Calculated properties

DFT (r2SCAN) run on cobalt silicide (CoSi₂) (No. 225), additional atom of germanium, in a Co site, the original Co pushed off it (remark: not checked against measurements; probably only metastable against splitting into two defects) finished: defect formation energy relative to the lowest-energy Ge site at the Co-rich limit where a native defect becomes spontaneous = 1.57 eV, defect formation energy relative to the lowest-energy Ge site at the Si-rich limit where a native defect becomes spontaneous = 1.32 eV, defect formation energy relative to the lowest-energy Ge site, with chemical potentials halfway between their extremes = 1.34 eV